First-principles data

orthorhombic Al2Ba2GeSiZn4 (Amm2), uniaxial strain ∥ [001]: -2.25%
functional: HSE06 hybrid DFT
atomic volume: 21.8 Å³/atom

rhombohedral GeIn4O14Si3 (R-3m)
functional: MACE-MPA-0 (machine-learned potential)
G_VRH: 87.99 GPa
VRH Young's modulus: 231.6 GPa
highest phonon frequency at q = 0 for the cell used in the calculation: 815.1 cm-1
mixing energy relative to In2Si2O7 and In2Ge2O7 in the Fd-3m structure: -4.219 meV per atom
polycrystalline Poisson's ratio ν (Hill average): 0.316
longitudinal acoustic velocity (polycrystalline average): 7.234 km s⁻¹

BeMn3Te4 (Cm)
functional: TASK
magnetization M: 0.00 μ_B/atom

monoclinic MoS4V (P2/m)
functional: BEEF-vdW
remark: doubtful: it relaxed to a cell whose proportions differ from the given one's by over 8%
E_f: -0.76 eV per atom

tetragonal NiTiZr2 (P4mm)
functional: DFT (PBEsol)
remark: without LO-TO splitting
highest Γ-point phonon frequency: 250 cm-1

trigonal C3Nb4V2 (P-3m1)
functional: vdW-DF3-opt1
remark: doubtful
electronic density of states near the Fermi level (within about 0.2 eV): 0.532 states/eV per atom

triclinic Cl5GaH2 (P1)
functional: GW (G₀W₀@r²SCAN)
calculated band gap: 7.91 eV

rhombohedral Mo2N3V (R32)
functional: DFT-LDA
atomic volume: 9.2 Å³/atom

CaY2GeO6 (R-3)
functional: r2SCAN meta-GGA
remark: without LO-TO splitting
highest Γ-point phonon frequency: 685 cm-1

monoclinic Al2Na2SSe2Te (C2)
functional: vdW-DF-cx
remark: doubtful: it includes the strain energy of another functional's geometry
E_f: -1.00 eV per atom

AgRuAu2 (I-4m2)
functional: r2SCAN meta-GGA
E_f: 0.36 eV per atom

trigonal Mg3Pb3Se5Te (P3m1)
functional: MACE-MPA-0 (machine-learned potential)
remark: without LO-TO splitting
highest Γ-point phonon frequency: 267 cm-1